DFT results

When a C atom (bonded to 2 H and 2 C; one of 2 alike) of intact adsorbed butanal on amorphous HfO2 with a surface OH density of 6.7 nm⁻² (coverage 0.84 per nm²) is calculated with r²SCAN+rVV10 (remark: one small patch, and a learned potential made the glass; a bond of the surface opens), the minimum C–H bond length is 1.09 Å, the C-H bond length (max) is 1.10 Å, the d_C-C is 1.52 Å and the height z (z = 0 at the top heavy atom of the adsorbate-free surface) is 0.6 Å.

When a tin substitutional on zinc in zincite (zinc(II) oxide) (charge +2, no free-carrier scattering, 1e20 defects/cm³) is calculated with PBEsol (partly with r²SCAN force constants) + T-matrix and Boltzmann transport (remark: the same calculation in r2SCAN missed its lab check on dopants that give free carriers; the change in the bonds probably reaches beyond the atoms calculated; the longest shear waves are probably too slow), the average phonon-defect relaxation rate 1/τ at 0.5 THz, mass mismatch only is 0.0087 ns⁻¹ and the average phonon-defect relaxation rate 1/τ at 1 THz, mass mismatch only is 0.15 ns⁻¹.

When SiHF2-SiH3(aq) (before any attack on the bond shown by the dash) is calculated with B3LYP-D4/C-PCM, the r(Si–Si_leaving) is 2.346 Å.

We ran DFT (r2SCAN) on an O atom (bonded to 1 In, 1 Ga and 1 Zn; 2.72 Å from the defect) at interstitial H (charge -1; as H on metal; nearest metals Zn at 1.7 Å, In at 2.0 Å, In at 2.6 Å, Zn at 3.0 Å and Ga at 3.1 Å) in amorphous indium gallium zinc oxide with an atomic ratio of In:Ga:Zn = 1:2:1 (remark: not checked against measurements; a learned potential made the glass; usually not the lowest form at this charge; without the cell's charged background, about 0.2 eV higher per unit of positive charge; with the core hole its sign may differ) and found that its O 1s XPS binding energy shift (initial-state approximation) referenced to the mean of all O sites in the defect-free film is -0.44 eV and its O 1s BE shift (initial state only, same atom, defective minus pristine) is -0.06 eV.

When the reaction aniline → C6H6N(CH3)* + H* (in which the surface's O-C bond parts, with what it took from the surface in brackets) on OCH3-functionalized α-cristobalite SiO2(101) (4.9 groups nm⁻²) (1.63 nm² cell, gas at 10 Pa) is calculated with transition-state theory on HSE06-D3(BJ)//r²SCAN+rVV10 (remark: r2SCAN+rVV10 missed its lab check on sticking probabilities; with estimated vibrations), the log10(k/s⁻¹) from the adsorbed state at 250 °C is -18.4.

When polar orthorhombic (Pca21) HfO2 with Y on 12.5% of the cation sites, Si on 6.25% of the cation sites and compensating vacancies on 3.12% of the O sites (stress-free, one quasi-random Hf26Y4Si2O62 cell) is calculated with DFT (LDA) (remark: not checked against measurements; the polar phase is strongly distorted), the calculated band gap (counting any defect levels) is 3.91 eV.

We ran r²SCAN with semicore states on a Ga atom (bonded to 5 O at 1.86 to 2.06 Å) in amorphous Ga2O3 (defect-free, quenched sample 2) (remark: such values missed their lab check; a learned potential made the glass) and found that its NQCC C_Q for Ga-71 is 7.6 MHz.

When a Ga atom (neighbours O at 1.84, 1.86 and 1.89 Å; nearest metal Ga at 2.96 Å; 1.66 Å from the defect) with the most spin in its sphere at an O vacancy (charge +1; the missing O was bonded to 3 Ga; nearest metals Ga at 1.7 Å, Ga at 1.9 Å, Ga at 2.1 Å, Ga at 2.8 Å and Zn at 3.1 Å) in amorphous gallium zinc oxide with an atomic Ga:Zn ratio of 5:1 is calculated with DFT (r2SCAN) (remark: a learned potential made the glass; this form is never the stable one in HSE06), the local s spin magnetization inside the PAW sphere is 0.094 electrons, the p-projected spin density integrated over the atomic PAW sphere is 0.101 electrons and the d-orbital spin population in the atom's PAW sphere is 0.011 electrons.